tetragonal SrMg2N2 [#99], neutral strontium vacancy defect (Vac_Sr), 30-atom simulation cell by PBEsol+D3 -> total spin moment m_s of the cell 2 μ_B, maximum site-projected spin moment 0.388 μ_B